Simulation summary

[LDA+SOC] tetragonal UPS in P4/nmm, (100) face, film thickness 7.4 Å: density of electronic states g(E) within roughly 0.2 eV on either side of the Fermi level = 1.898 states/eV per atom, max. atomic spin moment ms = 1.239 μ_B, maximum absolute local orbital moment = 1.703 μ_B
[DFT (LDA)] rhombohedral La-Ir-Al compound LaIrAl2 in R3m, (11-20) face, film thickness 6.5 Å: electron work function = 3.93 eV
[DFT-HSE06] cubic Pt-In-Ga compound Pt3In8Ga in Pm-3m: theoretical band gap Eg = 0.00 eV
[rMS-RPBEl] rhombohedral sodium indium chloride (Na3InCl6) in R-3, Te_Cl center, 1 of 18 replaced (remark: doubtful: it includes the strain energy of another functional's geometry): substitution energy E_sub = 2.80 eV